Calculated properties

Crystal	Symmetry	Theory	Remark	Total magnetic moment per atom [μ_B/atom]
cubic Pb2Ac2O7	No. 227	r2SCAN	-	0.00
tetragonal CsPt2Zn2	No. 139	r2SCAN	-	0.00
tetragonal Lu2Au2Sn	No. 136	r2SCAN	-	0.00
LuPt2Si2	I4/mmm	r2SCAN	-	0.00
rhombohedral GeVF6	No. 148	r2SCAN+U	the magnetic order is undecided	0.38
orthorhombic Mn5O4	No. 21	r2SCAN	-	0.00
tetragonal RbVO2	No. 122	r2SCAN	-	0.50
CaRh6P4	P-6m2	r2SCAN	-	0.00
La2Pt2Sb	Immm	r2SCAN	-	0.00
tetragonal MgMnTe2	No. 122	PBE	-	0.00
Ca2Ni3O8	R-3m	r2SCAN+rVV10	-	0.00
tetragonal LaLuIr4P4	No. 99	r2SCAN	-	0.00
orthorhombic HgInF5	No. 47	HSE06	-	0.00
Na3Mn2O5	C2/m	r2SCAN+U	-	0.00
rhombohedral Tl3Ac2Br15	No. 155	r2SCAN+rVV10	-	0.00
Ba2CdWO6	R-3	HSE06	-	0.00
Mn2Pd4GaSb	R-3m	r2SCAN	-	1.11
monoclinic GdBi3O6	No. 13	r2SCAN	-	0.00
tetragonal IrIn4	No. 123	r2SCAN	-	0.00
tetragonal FePO4	No. 82	r2SCAN+U	-	0.00
tetragonal Ra3SiO5	No. 140	r2SCAN	-	0.00
rhombohedral Ba3PbHfO6	No. 167	r2SCAN	-	0.00
monoclinic LiMg2MnO4	No. 15	PBE	-	0.00
monoclinic Ba2Y2S5	No. 12	PBE	-	0.00